DFT results

## GaInPAs [Pmm2, no. 25], 3/3 SL
r2SCAN results
transverse speed of sound in a polycrystal: 2.816 km/s
elastic Debye temperature: 322.3 K

## Cd4TeSSe2 [P3m1], 1 + 1 superlattice
Stillinger-Weber (force field) results
elastic constant C44: 26.92 GPa
Poisson's ratio (Hill average): 0.265
longitudinal speed of sound in a polycrystal: 3.976 km/s
transverse speed of sound in a polycrystal: 2.247 km/s
elastic Debye temperature: 244.0 K

## PdPtBiSn [P3m1], 1 + 1 superlattice
PBE results
volume: 22.1 Å³ per atom

## AlGaSiO [P3m1, no. 156]
PBEsol results
formation energy: -0.50 eV per atom

## ZrS2, sheet, two layers, turned 180°, S over a deeper S
HSE06 results
electron affinity: 5.16 eV

## MoSeTe, two-dimensional (2D) nanosheet, two stacked monolayers, same orientation, tellurium over hollow sites
LDA results
remark: doubtful
electron affinity: 4.73 eV

## RbCsBr₂ [P4/mmm, no. 123], 3/3 SL
r2SCAN results
remark: doubtful: the result may have an error that comes from the set-up or the analysis
hole mass (harmonic mean over directions): 2.243 m_e

## GaAlAsP [P-4m2], 2 + 2 superlattice
GLLB-SC results
remark: doubtful
mean electron effective mass: 0.19 electron masses